At the RPBE//r²SCAN+rVV10 level, the reaction Y(HCOO)* + HCOOH(g) → Y(HCOO)2* + H* (on O) at a top Y atom (originally bonded to 5 O) on bare bixbyite Y2O3(111) surface (1.94 nm² supercell) (remark: not checked against measurements; a state may be metastable) shows a ΔE_rxn for the ligand-uptake step of -1.45 eV.

At the RPBE//r²SCAN+rVV10 level, the reaction H(g) + CH3* → CH4(g) (abstraction by a radical) at a surface Si atom at a step's edge on 4H-SiC(000-1) with bilayer-height steps and H termination away from the reaction site (next to an H-covered Si atom, in-plane cell area 2.62 nm²) (remark: not checked against measurements) shows an energy of reaction between isolated reactants and isolated products of -1.58 eV.

At the rev-vdW-DF2 level, the band of the symmetric N-H stretch of NH2 bonded to Hf and Si (one mode per cell) at the reacting site after the step N-H* + HfCl4 → N-HfCl3* + HCl on α-cristobalite SiO2(101) with 4.9 NH2 per nm² (1.6 nm² cell) (remark: not checked against measurements; one of several forms of this termination; the product may have lower forms) shows an IR band intensity per simulation cell (electric field along the surface normal) of 0.3 km/mol.

At the GGA-PBEsol level, Gd-doped wurtzite Al0.83Sc0.17N with Gd on 12.5% of cation sites (unstressed single-domain crystal, disorder represented by a single Al34Sc8Gd6N48 quasirandom cell) (remark: not checked against measurements) shows a second-order elastic constant C11 of 270 GPa, a second-order elastic constant C12 of 141 GPa, a second-order elastic constant C13 of 123 GPa, a second-order elastic constant C33 of 214 GPa and a second-order elastic constant C44 of 86 GPa.

According to r²SCAN ΔSCF on r²SCAN+rVV10 geometries, a surface W atom (bonded to 10 W, and to Cl of the adsorbate; level with the adsorbate-free surface's top heavy atom; one of 5 alike) beside reacted Si2Cl6 (split into ClSi (on W), Cl2Si (on W) and 3 × Cl (on W)) on bare W(110) surface (at a coverage of 0.88/nm²) (remark: its lab check passed, but had no case like this; other products may be lower) has a W 4f7/2 core-level binding energy (CLBE, Fermi-level reference, aligned to one measured peak) of 31.21 eV, a binding energy offset of the tungsten 4f7/2 photoemission peak from the substrate's own peak of -0.18 eV, an initial-state W 4f7/2 chemical shift referenced to the substrate signal of 0.01 eV and a W 4f7/2 core-level shift from the substrate line (final-state part only) of -0.19 eV.

According to rev-vdW-DF2 on r²SCAN+rVV10 geometries, W single atom + V_Se(top) in free-standing 1T-HfSe2 monolayer (remark: not checked against measurements; may not be converged; a trap on the path costs more to leave; assumes that the spin changes freely) has a top-to-bottom penetration barrier (E_b) from the as-landed adsorbed state of 1.23 eV and a bottom-to-top penetration barrier (E_b) from the as-landed adsorbed state of 1.58 eV.

At the r²SCAN+rVV10 level, polar orthorhombic (space group No. 29) Hf0.5Zr0.5O2 co-substituted with Gd (12.5% of cation sites) and Ce (6.25% of cation sites) plus compensating O-site vacancies (3.12% of O sites) (zero stress, one Hf13Zr13Gd4Ce2O62 SQS supercell, coherent switching, oxygen moving across the cation planes, Pbcm pathway) (remark: the polar phase is strongly distorted; a more distorted form of the stress-free polar phase is lower; 4f levels left out) shows a volume per cation at the transition state of 34.40 Å^3 and a computed band gap (at the transition state) of 2.12 eV.

At the PBEsol ΔSCF on r²SCAN+rVV10 geometries level, an N atom (in C12H30HfN3; bonded to 2 C and Hf) of the adsorbed product of the step O-H* + Hf(NEt2)4 → O-Hf(NEt2)3* + HNEt2 on hydroxyl-covered monoclinic HfO2(-111) with OH densities of 2.3 nm⁻² (terminal) and 2.3 nm⁻² (bridging) (at a coverage of 0.76/nm²) (remark: not checked against measurements; the product may have lower forms) shows a core-level N 1s binding-energy shift (relative to N bonded to 2 C and Hf in gaseous Hf(NEt2)4) of -0.08 eV.

At the PBE0-D3(BJ)//ωB97X-D3(BJ) level, the gas-phase dissociative electron attachment e⁻ + AsH2(SiMe3) → AsH(SiMe3) + H⁻ (remark: not checked against measurements) shows a thermodynamic threshold energy at 0 K of 2.44 eV.

According to r²SCAN, an O atom (bonded to 2 In and 1 Zn; 3.25 Å from the defect) at an O vacancy (charge 0; the missing O was bonded to 2 In, 1 Ga and 1 Zn; nearest metals Ga at 1.4 Å, In at 2.0 Å, Zn at 2.5 Å, In at 2.7 Å and Zn at 3.2 Å) in InGaZnO4 (amorphous) (remark: such values missed their lab check; a learned potential made the glass) has a C_Q (e²qQ/h) of ¹⁷O of 5.77 MHz and an electric-field-gradient (EFG) asymmetry η of 0.44.

At the DD-PBE0 + transition-state theory with r²SCAN prefactors level, interstitial hydrogen in amorphous gallium zinc oxide (Ga:Zn = 5:1) (mean over samples) (remark: a learned potential made the glass; the activation energy is too high, to judge by measurements) shows a log10 of the defect diffusion coefficient in cm²/s for charge state +1 at 100 °C of -19.7, a log10 of the defect diffusion coefficient in cm²/s for charge state +1 at 200 °C of -15.8, a log10 of the defect diffusion coefficient in cm²/s for charge state +1 at 300 °C of -13.3 and a log10 of the defect diffusion coefficient in cm²/s for charge state +1 at 400 °C of -11.5.

According to ωB97X-D3(BJ), the abstraction reaction SiCl4 + SiH3 → SiCl3 + SiH3Cl in the gas phase has a reacting Si-Cl bond length in reactant 1 of 2.02 angstrom, a Mayer bond order of the reacting Si-Cl bond in the first reactant of 1.25 and a Hirshfeld atomic charge on silicon in reactant 1 of 0.34 e.

According to r²SCAN+rVV10, TiF4 adsorbed on bare α-Al2O3(0001) (coverage 0.73 per nm², intact) (remark: partly dissociated, with a bond stretched by over 18%) has a shortest Ti(adsorbate)-O(surface) bond length of 2.05 angstrom, a shortest F(adsorbate)-Al(surface) bond length of 1.75 angstrom and a largest Ti-F bond length change, adsorbed minus free molecule of 0.333 angstrom.

At the B2GP-PLYP-D3(BJ)//ωB97X-D3(BJ) level, the gas-phase dissociation SnCl3(OiPr) → SnCl2(OiPr) + Cl (remark: not checked against measurements) shows a bond dissociation energy at 0 K of 3.54 eV.

According to GGA-PBEsol, a single Si atom adsorbed on Ta(110) (remark: the same calculation in r2SCAN+rVV10 missed its lab check on barriers) has an activation energy for adatom hopping along the easiest direction of 0.766 eV.

At the optB88-vdW//rev-vdW-DF2 level, *CH2C(O)CHC(CH2)O → *CH2C(O)CHC(CH)O + *H over Co(0001) (remark: not checked against measurements) shows a Δ_rE for separately adsorbed species of 0.27 eV.

At the HSE level, C substituting for Mo (C_Mo) in 3R-molybdenum disulfide shows a ZPL of the conduction-band-to-defect transition (initial charge state 0) of 0.94 eV, a relaxation energy E_rel (electron capture, initial charge 0) of 0.10 eV, a luminescence band maximum for radiative capture of an electron by the defect with charge 0 of 0.84 eV and an emission FWHM at 300 K for electron capture in charge state 0 of 0.18 eV.

According to ωB97M-V/SMD//B3LYP-D4 with no outer waters, aqueous [Hf(C6H5O7)(OH)3]²⁻ (distorted octahedral, singlet, ligand bound by 1 alcohol OH and 2 carboxyl O, protonated at coordinated alcohol O; ligand, in any protonation state: citrate) has an IAO charge on Hf of 1.69 e, an intrinsic atomic orbital charge on the citrate ligand of -2.21 e, a mean IAO partial charge on the OH ligands of -0.49 e and an IAO charge on the most positive H of 0.395 e.

At the B2GP-PLYP-D3(BJ)//ωB97X-D3(BJ) level, the gas-phase dissociative electron attachment e⁻ + Ir(Me-amd)(CO) → Ir(CO)⁻ + Me-amd (Me-amd: N,N'-dimethylacetamidinato) (remark: not checked against measurements) shows a thermodynamic threshold energy at 0 K of 2.29 eV.

At the HSE level, the B–vacancy pair (B_C–V_C) in diamond (carbon) (most favourable atomic arrangement for each defect charge) shows a defect relaxation volume for q = 0 of 1.5 Å^3, a lowest (most negative or least positive) strain derivative of the formation energy among defect orientations, (001) biaxial tension, q = 0 of -118 meV/%, an upper bound over defect orientations of the formation energy change per unit tensile biaxial strain in the (001) plane, defect charge 0 of -57 meV/%, a strain sensitivity of the defect formation energy under [110] uniaxial tensile stress, signed minimum over orientations (q = 0) of -127 meV/% and a maximum ∂E_form/∂ε over orientations, uniaxial tension along [110] with lateral relaxation, charge state 0 of 9 meV/%.

At the ωB97M-V without VV10//ωB97X-D3(BJ) level, gaseous TiCpMe3 (name: (cyclopentadienyl)trimethyltitanium) shows an electric dipole moment of 1.25 D.

According to r²SCAN, vacancy-mediated Zn diffusion in ruthenium aluminide (Pm-3m) (on the Al sublattice, in a pair with one Al vacancy) (remark: this method missed its lab check; a structure wasn't relaxed in its final electronic state; an upper bound; the vacancy wasn't relaxed in its final electronic state) has a Q at fixed vacancy concentration of 3.21 eV.

According to transition-state theory on optB88-vdW//r²SCAN+rVV10, the reaction O-H* + Ru(EtCp)(NC4H4) → O-Ru(NC4H4)* + EtCpH (Ru(EtCp)(NC4H4) = (ethylcyclopentadienyl)(pyrrolyl)ruthenium) on non-crystalline Ta2O5 with 4.7 surface OH groups per square nanometer (1.27 nm² supercell, gas pressure 10 Pa) (remark: r2SCAN+rVV10 missed its lab check on sticking probabilities; one patch of a glass that a learned potential made; the slab has a lower form; with estimated vibrations) has a decadic logarithm of the rate coefficient in s⁻¹ for reaction out of the adsorbed state at 250 °C of -7.6.

According to r²SCAN, interstitial H next to interstitial H in anatase TiO2 (I41/amd) (charge +2) has an average Bader charge of 2 O atoms 4.3 Å from the defect center of -1.15 e and an average Bader charge of 2 O atoms 5.6 Å from the defect center of -1.14 e.

At the B2GP-PLYP-D3(BJ)//ωB97X-D3(BJ) level, dissociative electron attachment to gas-phase SnCl3(OH) yielding Cl⁻ and SnCl2(OH) (remark: not checked against measurements) shows a thermodynamic threshold energy at 0 K of 0.03 eV.

At the r²SCAN level, La-doped wurtzite Ga0.75Sc0.25N with La on 8.33% of cation sites (no applied stress, one SQS realization with cell contents Ga32Sc12La4N48) (remark: not checked against measurements) shows a lattice parameter a of 3.346 angstrom and a unit-cell dimension along the c axis of 5.264 angstrom.

According to transition-state theory on rev-vdW-DF2//r²SCAN+rVV10, the etch step (*N)3Si(NH2) + HF(g) + HF(g) → (*N)2SiF(NH2) + *NH + HF(g) (HF breaking the Si-N back bond, with a second HF as the proton's relay) on β-Si3N4(10-10) with NH2 and NH coverages of 4.5 and 4.5 nm⁻² (cell area 1.32 nm²) (remark: r2SCAN+rVV10 missed its lab check on barriers; a higher saddle may lie on the way; a lower adsorbed state, with the proton already passed, may exist; a lower path may exist; a proton is already shared or passed in the adsorbed state; the saddle covers only a later part of the step) has a log10 k (k in s⁻¹, reaction from the adsorbed state, 25 °C) of -20.3, a log10 k (k in s⁻¹, reaction from the adsorbed state, 250 °C) of -5.9 and a log10 k (k in s⁻¹, reaction from the adsorbed state, 600 °C) of 1.8.

According to GGA-PBEsol, rutile TiO2 with 2 Zn for Ti and 2 O vacancies in 8 formula units (lowest arrangement found, stress-free, space group P1, the ideal rutile cell's axes a ≤ b) (remark: not checked against measurements; the rutile cell is probably only metastable) has a lattice parameter a of 4.597 angstrom, a unit-cell dimension b of 4.651 angstrom, a length of lattice vector c of 3.008 angstrom, a V per formula unit of 32.15 Å^3 and a maximum deviation from 90° of the angles between lattice vectors of 1.2 degrees.

At the HISS level, oxygen vacancy near the a-HfO2/a-InGaZnO4 interface (site with 1 Ga and 2 Zn neighbors in amorphous InGaZnO4, 1.4 Å away from interface 1, electron chemical potential at the a-InGaZnO4 VBM, with respect to O2 molecules) (remark: one site in one model; includes a wider rearrangement of the stack; not converged with the cell's size; a lower structure may be missing; not checked against measurements) shows an E^f (q = +2) of -5.60 eV.

According to ωB97M-V/C-PCM//B3LYP-D4, the aqueous cleavage of the Ge-Ge bond of Ge(GeH3)(OH)2-GeH3 (a cluster model of germanium) by HF with H3O⁺ (reactants plus 3 explicit H2O, preformed etchant complex conc. 1 M, associative mechanism) (remark: this method missed its lab check; the change with temperature is unreliable; ωB97M-V's barriers for Ge and SiGe are far above those from measured etch rates) has a log10(k_Eyring/s⁻¹) per bond at 80 °C with 1 mol/L pre-associated etchant of -12.8.

According to GGA-PBEsol, the As–vacancy complex (As_Si–V_Si) in C54 titanium disilicide (most stable configuration on the diffusion path) (remark: a rival form or path lies close; not checked against measurements) has a P_min, lowest principal value of the elastic dipole tensor P_ij (P > 0 for expansion) of -1.5 eV, a P_2, elastic dipole tensor eigenvalue with P_1 ≤ P_2 ≤ P_3 (positive for expansion) of 0.2 eV and a largest principal value of the elastic dipole tensor (positive for lattice expansion) of 2.6 eV.

At the transition-state theory on optB88-vdW//r²SCAN+rVV10 level, the reaction [C2H5O]* + RuCp2 → C5H5* + [C2H5O]Ru(C5H5) (RuCp2 = bis(cyclopentadienyl)ruthenium) at a full inhibitor layer of ethanol (bound by EtOH → C2H5O* + ½ H2; 4.7 per nm²) on pristine Cu(111) (1.48 nm² supercell, gas pressure 10 Pa) (remark: not checked against measurements; a lower path may exist; an inhibitor lifts off the surface, over an unknown barrier; from a constrained structure, not a true saddle; the true top may be higher; with estimated vibrations) shows a log10 of the net turnover frequency in s⁻¹ at 150 °C, neglecting competing reactions of -25.0, a log10 of the net turnover frequency in s⁻¹ at 250 °C, neglecting competing reactions of -20.2 and a log10 of the net turnover frequency in s⁻¹ at 350 °C, neglecting competing reactions of -16.9.